Computed values

When HfCl4 adsorbed on a full inhibitor layer of benzotriazole (bound by benzotriazole → C6H5N3*; 2.0 per nm²), less one molecule per cell, on bare W(110) surface (cell footprint 1.48 nm²) is calculated with r2SCAN+rVV10, the shortest distance from the molecule's Cl to the surface's W is 2.52 Å, the shortest distance from the molecule's Hf to the surface's W is 2.73 Å, the height of the precursor's Hf above the undisturbed layer's top heavy atom is 0.1 Å and the net Bader charge of the adsorbed molecule is -0.78 e.